Computed values

PbUF6 (Fm-3m) / r2SCAN+rVV10 (remark: the magnetic order is undecided) / largest atomic moment 1.66 μB / magnetisation 0.12 T / lead of parallel spins over the best other order 0.0 meV per magnetic atom
Cu3Sn (P63/mmc), (10-10) surface / r2SCAN / work function 4.5 eV
hexagonal ScMnGe (#189) / r2SCAN / density 5.53 g/cm³ / energy above competing phases -49 meV/atom / cohesive energy 4.39 eV/atom / states at Fermi level 0.62 per eV per atom
BaSn2P2 (R-3m) / r2SCAN+rVV10 / density 4.55 g/cm³ / energy above competing phases 89 meV/atom / cohesive energy 3.78 eV/atom
tetragonal MgZrGa2 (#123) / r2SCAN / volume 18 Å³ per atom
LiHoW2O8 (C2/c) / r2SCAN (remark: 4f moments left out) / net moment 0.0 μB per atom
(10-14) hexagonal PrZnGe surface (#194) / r2SCAN / surface energy 1.1 J/m²
cubic Ca6Sn2O (#225), C_{i} / the study of a defect (r2SCAN, against HSE06's band edges) / defect's formation energy in mid-gap, under the growth that favours it 0.57 eV / interstitial's formation energy in mid-gap, from its element 0.09 eV
(11-20) rhombohedral Pd6Te surface (#166) / r2SCAN+rVV10 / surface energy 1.5 J/m²
(20-21) hexagonal Hf2Fe3Si surface (#194) / r2SCAN / surface energy 2.6 J/m²
CdGaSbS (Pca21) / HSE06+D3 / energy of formation -0.4 eV per atom
zinc blende HgTe / r2SCAN / energy of formation -0.2 eV per atom [experimental value: formation enthalpy -33.9 kJ/mol (298 K)]
Zr54Os17 (Immm) / r2SCAN / net moment 0.0 μB per atom
monoclinic Mg8Ga16Si8SbAs31 (#8) / r2SCANh / calculated band gap 1.6 eV
Ba7Cu16MnO16 (I-42m) / r2SCANh / density 6.02 g/cm³ / energy above competing phases 67 meV/atom
Sc36Co13In5 (C2/m) / r2SCAN / density 4.53 g/cm³ / energy above competing phases 14 meV/atom / cohesive energy 4.31 eV/atom / states at Fermi level 0.72 per eV per atom
(11-1) monoclinic Be2Sn2As3P surface (#5) / r2SCAN / surface energy 0.9 J/m²
(0001) hexagonal YPd3Ga2 surface (#194) / r2SCAN / surface energy 1.3 J/m²
orthorhombic TaSi (#71), temperature: 1600 / PET-MAD corrected by r2SCAN, by classical dynamics / mean linear thermal expansion from 300 K to 1600 K in dynamics under a potential corrected by DFT 6.4 10⁻⁶/K
hexagonal ScHBr2 (#194) / rev-vdW-DF2 / density 4.45 g/cm³ / energy above competing phases -17 meV/atom
(10-10) hexagonal Sc4AsTe3 surface (#194) / RPBE / adsorption energy of H by RPBE -0.59 eV
cubic Ba24W6AsBrO48 (#225), spin polarization neglected / HSE06 / volume 17 Å³ per atom
hexagonal ZrTi2 (#191), spin polarization neglected / r2SCAN+rVV10 / calculated band gap 0.0 eV
orthorhombic TiNbOs (#63) / r2SCAN / net moment 0.0 μB per atom